Calculated properties

Q: What does ωB97M-V//ωB97X-D3(BJ) give for the gas-phase dissociative electron attachment e⁻ + GaCl2(Me-amd) → GaCl(Me-amd) + Cl⁻ (Me-amd: N,N'-dimethylacetamidinato) (remark: not checked against measurements)?
A: The thermochemical threshold energy at 0 K is 0.94 eV.

Task: estimate the r²SCAN-D4//ωB97X-D3(BJ) result for electron-impact cracking of RuBr(CO)3 gas to RuBr(CO)2⁺ + CO + 2e⁻ (remark: not checked against measurements).
Answer: thermochemical threshold energy at 0 K 10.07 eV

Task: estimate the ωB97M-V//ωB97X-D3(BJ) result for the gas-phase dissociative ionization e⁻ + CaS → Ca + S⁺ + 2 e⁻ (remark: not checked against measurements).
Answer: thermochemical threshold energy at 0 K 13.66 eV

Task: estimate the PBE0-D3(BJ)//ωB97X-D3(BJ) result for the gas-phase dissociative electron attachment e⁻ + HfMeCl → HfCl⁻ + CH3 (remark: not checked against measurements).
Answer: thermochemical threshold energy at 0 K 2.61 eV

Task: estimate the r²SCAN-D4//ωB97X-D3(BJ) result for the gas-phase dissociative electron attachment e⁻ + HfCpCl3 → HfCpCl2 + Cl⁻ (remark: not checked against measurements).
Answer: thermochemical threshold energy at 0 K 1.47 eV

Task: estimate the CCSD(T)//ωB97X-D3(BJ) result for the gas-phase dissociative ionization e⁻ + GeH2(tBu) → GeH2⁺ (as loosely held pieces) + tBu + 2 e⁻ (remark: not checked against measurements).
Answer: thermochemical threshold energy at 0 K 10.75 eV

Task: estimate the B2GP-PLYP-D3(BJ)//ωB97X-D3(BJ) result for the gas-phase dissociative ionization e⁻ + SiCl3(OSiMe3) → SiCl3 + OSiMe3⁺ (rearranged) + 2 e⁻ (remark: not checked against measurements).
Answer: thermochemical threshold energy at 0 K 11.84 eV

Task: estimate the PBE0-D3(BJ)//ωB97X-D3(BJ) result for the gas-phase dissociative ionization e⁻ + H2 → H⁺ + H + 2 e⁻ (parent molecule: hydrogen).
Answer: thermochemical threshold energy at 0 K 17.88 eV

Task: estimate the CCSD(T)//ωB97X-D3(BJ) result for the gas-phase dissociative ionization e⁻ + HfMe(OMe) → Hf(OMe) + CH3⁺ + 2 e⁻ (remark: not checked against measurements).
Answer: thermochemical threshold energy at 0 K 12.73 eV

Q: What does PBE0-D3(BJ)//ωB97X-D3(BJ) give for the gas-phase dissociative electron attachment e⁻ + PhNHMe → C7H8N⁻ (SMILES C[N]c1ccccc1) + H (parent molecule: N-methylaniline) (remark: not checked against measurements)?
A: The thermochemical threshold energy at 0 K is 2.18 eV.

Task: estimate the PBE0-D3(BJ)//ωB97X-D3(BJ) result for the gas-phase ion-pair formation e⁻ + CoCl2(SMe2) → CoCl2⁻ + Me2S⁺ + e⁻ (remark: not checked against measurements).
Answer: thermochemical threshold energy at 0 K 7.07 eV

Q: What does ωB97M-V//ωB97X-D3(BJ) give for the gas-phase dissociative electron attachment e⁻ + Sn(OMe)4 → Sn(OMe)3 + OCH3⁻ (remark: not checked against measurements)?
A: The thermochemical threshold energy at 0 K is 1.58 eV.

Task: estimate the ωB97M-V//ωB97X-D3(BJ) result for the gas-phase dissociative ionization e⁻ + Ge(OH)(dmamp) → Ge(dmamp) + OH⁺ + 2 e⁻ (dmamp: 1-dimethylamino-2-methyl-2-propoxo) (remark: not checked against measurements).
Answer: thermochemical threshold energy at 0 K 17.45 eV

Task: estimate the B2GP-PLYP-D3(BJ)//ωB97X-D3(BJ) result for the gas-phase dissociative electron attachment e⁻ + CF3COOH → CF3CO2⁻ + H (parent molecule: trifluoroacetic acid) (remark: not checked against measurements).
Answer: thermochemical threshold energy at 0 K 0.31 eV

Q: What does ωB97M-V//ωB97X-D3(BJ) give for the gas-phase dissociative ionization e⁻ + α-terpinene → C9H13 (SMILES C[CH]C1=CC=C(C)CC1) + CH3⁺ + 2 e⁻ (parent molecule: 1-isopropyl-4-methyl-1,3-cyclohexadiene)?
A: The thermochemical threshold energy at 0 K is 12.59 eV.

Task: estimate the PBE0-D3(BJ)//ωB97X-D3(BJ) result for the reaction SiClBrI2(g) + e⁻ → SiBrI2⁺(g) + Cl(g) + 2e⁻ (remark: not checked against measurements).
Answer: thermochemical threshold energy at 0 K 11.65 eV